orthorhombic Be₂Cd₃S₅ [Imm2, No. 44] / DFT (r2SCAN) / formation enthalpy: -0.9 eV atom⁻¹
CdPb2ZnO4 [Imm2] / DFT (LDA) / electron band mass: 0.29 m_e
orthorhombic CuTiSc [Cmmm, No. 65] / DFT (PBEsol) / volume: 17 Å³/atom
tetragonal NiIr₈ [I4/mmm, No. 139] / SevenNet-l3i5 (machine-learned potential) / formation enthalpy: 0.0 eV atom⁻¹
monoclinic WMg₃N₄ [C2/m, No. 12] / mTASK / calculated E_gap: 2.9 eV
monoclinic SnH₂Br₂ [C2/c, No. 15] / HSE06+D3 / volume: 26 Å³/atom
RuGe2 [I4/mcm] / hybrid DFT (HSE06) / B0: 180 GPa
hexagonal Sr₃Sb₂P [P-62m, No. 189], +1.2% shear deformation between [1-100] and [11-20] / DFT (PBEsol) / strain-induced change in total energy: 0.247 meV atom⁻¹ / tangential stress: 0.199 GPa
Y2Cr3Al [R-3m] / DFT (r2SCAN) (remark: doubtful: a missing or small moment may come from starting with too little spin, or none) / density ρ: 5.768 g/cm3 / average nearest-neighbor distance: 2.738 Å / lattice constant a: 5.110 Å / c: 13.78 Å / average of the 6 shortest interatomic distances from the Cr site: 2.613 Å
monoclinic C₂₂H₁₂S₂ [P2₁, No. 4] / r²SCAN+D4 / electron band mass: 1.89 m_e
monoclinic Sc₈Te₃Se₉ [C2, No. 5] / SCAN+rVV10 (remark: doubtful: it includes the strain energy of another functional's geometry) / formation enthalpy: -1.8 eV atom⁻¹
Zn4SSeTe2 [I-42m] / Stillinger-Weber (force field) / B0: 82 GPa
cubic Zn₆Fe [Fm-3m, No. 225], ferromagnetic (111) sheets with alternating magnetization / MS-B86bl (remark: doubtful: it includes the strain energy of another functional's geometry) / energy relative to the ferromagnetically initialized state: 43.09 meV per Fe atom
SrCd2N2 [P-3m1] / WC / elastic stiffness constant C44: 62.41 GPa / VRH Poisson's ratio: 0.271 / polycrystalline longitudinal sound velocity: 5.006 km s⁻¹ / transverse sound velocity vt of the polycrystalline aggregate: 2.805 km s⁻¹ / Debye characteristic temperature from elastic data: 367.7 K
Zn2STe [I-42d] / DFT (PBEsol) / volume: 23 Å³/atom
monoclinic Be₂F₃I [Cm, No. 8] / HSE06+D3 / volume: 20 Å³/atom